GGA-PBEsol gives FeP4Ru3 in C2 (remark: doubtful: the cell and its end members may not have kept one structure) an energy of mixing from RuP and FeP in the Immm structure of 25.47 meV/atom.